First-principles data

compound; space group; theory; result
hexagonal Ti₃Ni₂IrAl₃; P6̄2m; r2SCAN meta-GGA; g(E_F) 0.39 per eV per atom
orthorhombic Sm₂SiO₄Se; Pbcm; r2SCAN meta-GGA; "Sm 5d PDOS per atom integrated over occupied states 1.3; Sm 5d-band center vs. VBM (occupied states) -4.47 eV; Si 3p PDOS per atom integrated over occupied states 0.9; Si 3p-band center vs. VBM (occupied states) -6.56 eV; O 2p PDOS per atom integrated over occupied states 5.0; O 2p-band center vs. VBM (occupied states) -4.96 eV"
monoclinic IrBi₂; P2₁/c; r2SCAN+rVV10; shortest Ir–Bi bond length 2.69 Å
tetragonal TiTaMnCo; P4mm; r2SCAN meta-GGA; "absorption cross section per unit volume of a small sphere in water from 400 to 700 nm 7.3 μm²/μm³; absorption cross section per unit volume of a small sphere in water from 700 to 1350 nm 3.8 μm²/μm³"